DFT results

We ran PET-OMat-S+D3(BJ) (machine-learned potential) on ordered GaSb0.5As0.5 (No. 156) (P3m1 configuration, 38% heteroatomic pairs) and found that its volume is 25.9 Å³/atom.
We ran PBE on ordered W0.5Mo0.5Co3 (No. 187) (at a pressure of 20 GPa) and found that its volume is 10.8 Å³/atom.
We ran MACE-MPA-0 (machine-learned potential) on Au3AgSn4 (Pmma) and found that its volume is 23.9 Å³/atom.
When Hf3SiO8 (C2/m) is calculated with MACE-MPA-0 (machine-learned potential), the volume is 11.4 Å³/atom.
We ran r2SCAN on InLiO (No. 12) (at a pressure of 4 GPa) and found that its volume is 15.3 Å³/atom.
When ordered Ge0.75Si0.25O2 (No. 12) is calculated with rigid-ion Morse (force field), the volume is 9.1 Å³/atom.
We ran PBEsol on GaBP2 (R3m) (+1% uniaxial strain along [0001]) and found that its volume is 15.7 Å³/atom.
We ran EAM (force field) on TiTa3Mo4 (Cmm2) (-0.5% biaxial strain in the (010) plane) and found that its volume is 16.5 Å³/atom.